{"compound": "hydroxylated monoclinic HfO₂(-111) surface (2.3 terminal OH/nm², 2.3 bridging OH/nm²)", "system": "surface Hf atom (bonded to 6 O, and to Br of the adsorbate; 1.6 Å below the adsorbate-free surface's top heavy atom; one of 3 alike) beside reacted SiBr4 (split into Br3Si (on Hf and O) and Br (on Hf)), θ = 0.76 nm⁻²", "method": "r2SCAN+rVV10", "remark": "other products may be lower", "smallest bond length d(Hf–O) [Å]": 1.98, "Hf-O bond length (max) [Å]": 2.37, "Hf–Br(ads) bond length [Å]": 2.86}